Task: estimate the PBEsol result for rhombohedral SrB2HfO6 (R-3c).
Answer: lowest zone-center optical phonon frequency (negative if imaginary) 48.07 cm^-1, mean electronic dielectric constant ε∞ 3.364, long-wavelength index of refraction (isotropic average) 1.834 and birefringence (ne − no) -0.144

Q: What does PBEsol give for rhombohedral CsICl6 (R-3m)?
A: The formation energy from the elements is -0.78 eV/atom.

Task: estimate the OFR2 result for tetragonal Mo2VRh (P4/mmm) (constrained to the Ta2VRh lattice).
Answer: density of states within about 0.2 eV of the Fermi energy 1.150 states/eV per atom and mean magnitude of the group velocity on the Fermi surface 2.828 10⁵ m/s

Task: estimate the PBEsol result for orthorhombic Mg2Zn2S3Te (Amm2) (under an applied pressure of 1 GPa).
Answer: lowest zone-center optical phonon frequency (negative if imaginary) 43.50 cm^-1

Q: What does r2SCAN give for monoclinic BaSiP2O8 (C2/m) ([010] axis strained by -3%, remaining dimensions unchanged)?
A: The lowest zone-center optical phonon frequency (negative if imaginary) is 76.19 cm^-1, the mean electronic dielectric constant ε∞ is 2.741 and the long-wavelength index of refraction (isotropic average) is 1.656.

Q: What does HSE06 give for orthorhombic lead hafnate (PbHfO3) (Ima2)?
A: The cell parameter a is 5.527 Å, the lattice constant b is 9.916 Å, the length of lattice vector c is 5.563 Å, the mass per unit volume is 9.449 g/cm3 and the average distance from each atom to its closest neighbor is 2.120 Å.

Task: estimate the HSE06+D3(BJ) result for VSTe (R-3m).
Answer: mean atomic volume 20.8 Å³/atom

Task: estimate the PBEsol result for CsBaSrO6I (R3).
Answer: isotropic shear modulus μ (Hill approximation) 21.72 GPa, E_VRH 56.89 GPa, c11 78.59 GPa, c12 22.39 GPa, c13 39.11 GPa and c33 98.83 GPa